Simulation summary

InScAl4N6 (space group P3m1) by MS2 (remark: doubtful: it includes the strain energy of another functional's geometry) => ΔEf -1.16 eV per atom
orthorhombic Ta3WS8 (space group Imm2), +2.4% biaxial strain parallel to (010) by PBE+D3(BJ) => computed band gap 0.00 eV
rhombohedral Sm2YCdZn4 (space group R-3m), -3% [0001] uniaxial strain, lateral dimensions fixed by DFT (LDA) => ⟨dNN⟩ 2.866 Å, d_min(Y–first shell) 2.923 Å, first-shell Y bond distance (max.) 2.988 Å
MoS2, sheet by DFT (LDA) => EA 4.32 eV
trigonal CuCd5O6 (space group P31m) by MACE-MPA-0 (machine-learned potential) => C44 15.93 GPa
tetragonal Th2Pd (space group I4/mcm), lattice fixed to that of Th2Cu by r²SCAN+SOC (remark: doubtful) => density of electronic states g(E) within roughly 0.2 eV on either side of the Fermi level 1.024 states/eV per atom
orthorhombic Ni2CuIn3 (space group Cmmm), lattice fixed to that of Ni2AuIn3 by DFT (r2SCAN) => ⟨dNN⟩ 2.676 Å, mean bond length between the Cu site and its 10 nearest neighbours 2.728 Å
Pb2NCl (space group R-3m) by DFT-PBE => V/N 23.1 Å³ per atom